DFT results

| crystal | space group | case | theory | remark | highest optical phonon frequency at Γ [cm-1] |
|---|---|---|---|---|---|
| ZrWTi2O8 | Pmmm | - | SevenNet-l3i5 (machine-learned potential) | without LO-TO splitting | 726 |
| LiCaInF6 | P-31c | - | PET-MAD-S 1.6 (machine-learned potential) | without LO-TO splitting | 529 |
| InSn | P63/mmc | -1% biaxial strain in the (11-20) plane | GGA-PBEsol | without LO-TO splitting | 129 |
| NbN | Fm-3m | - | PET-OMAD-S (machine-learned potential) | without LO-TO splitting | 442 |